DFT results

1. corundum (alumina), Ga-vacancy pair (GaAl–VO), total magnetic moment 1 μB for q = -1 and 0 μB for q = -2: HISS (remark: such values missed their lab check) relaxation energy (charge -1, from the geometry of charge -2) 1.59 eV, Huang Rhys factor (charge -1, from the geometry of charge -2) 45, effective phonon energy (charge -1, along the -1/-2 configuration coordinate) 29 meV, relaxation energy (charge -2, from the geometry of charge -1) 1.59 eV, Huang Rhys factor (charge -2, from the geometry of charge -1) 44, effective phonon energy (charge -2, along the -1/-2 configuration coordinate) 30 meV